* O_i near the a-HfO2/a-In2O3 interface, at a depth of 6.8 Å in amorphous In2O3 from interface 1, bonded to 1 In + 2 O for q = +2 and to 4 In for q = -2: TASK (remark: one site in one model; a metastable level in HSE06; the glass itself may hold the carrier; the defect moves or rebonds away from this site; its depth differs with its charge; the same calculation in HSE06 missed its lab check) (+2/+1) charge transition level above the VBM of amorphous In2O3 0.94 eV